Simulation summary

HSE06 run on NaBC (space group P63/mmc), (11-20) surface, 4.2 Å film finished: calculated E_gap = 1.34 eV
HSE06 run on CrRh2, (010)-oriented film, ~14 Å slab cut parallel to {10-10} of the hexagonal parent structure, with Ir occupying the outermost Rh sites finished: calculated E_gap = 0.00 eV